- Zr₂TiNbN₄ [P6̄m2], (112̄0) face, slab thickness = 4.6 Å: r2SCAN calculated band gap 0.00 eV
- CeNi₂P₂ [I4/mmm]: HSE06 calculated band gap 0.00 eV
- Zn₃S₂Te [P6₃mc], (101̄0) face, slab thickness = 3.4 Å: HSE06 calculated band gap 2.04 eV
- Mg2ZnHgTe4 [Pm]: PBEsol calculated band gap 1.03 eV